Calculated properties

Crystal  Symmetry  System  Theory  Remark  Result
(010)-oriented TlGaO2 surface  #46  film thickness 12.0 Å  MACE-MPA-0 (machine-learned potential)  -  surface formation energy 0.6 J/m^2
Si2CGe  C2/m  (010) surface, 5.3 Å film  DFT (r2SCAN)  doubtful: it includes the strain energy of another functional's geometry  surface formation energy 0.9 J/m^2
(100)-oriented CaMgP surface  #139  film thickness 10.2 Å  r²SCAN+D4  -  surface formation energy 1.1 J/m^2
MoGe  #198  -  DFT (r2SCAN)  -  formation energy from the elements -0.1 eV per atom
(010)-oriented arsenopyrite-type FeAsTe surface  -  film thickness 9.1 Å  N12-SX  -  conduction band minimum below the vacuum level 4.6 eV
Y2Tl2SSe3  P3m1  neutral Y vacancy (next to 6 Se), 32-atom cell, from the pure elements  SevenNet-0 (machine-learned potential)  -  E_form 6.2 eV
IrPdCoNiSi2  #25  -  OFR2  -  density of states N(E) averaged over approximately EF ± 0.4 eV 0.722 states/eV per atom
(110)-oriented CdF2 surface  #136  film thickness 18.1 Å  DFT (r2SCAN)  -  surface formation energy 0.5 J/m^2